Within RPBE-D3//r2SCAN+rVV10, HfF4 adsorbed on silicon (100)-(2×1) with one OH and one H on every dimer, the OH groups lined up on the same side of the row (0.85 intact molecules per nm²) (remark: not checked against measurements) is found to have a ΔE_ads (negative means binding) of -1.01 eV.

BMe3 adsorbed on amorphous SiO2 with 4.1 OH per nm² (0.69 intact molecules per nm²) was studied in rev-vdW-DF2//r2SCAN+rVV10 (remark: the same calculation in r2SCAN+rVV10 missed its lab check; one small patch, and a learned potential made the glass; the surface is metastable, as it has a lower form), where its ΔE_ads (negative means binding) equals -0.52 eV.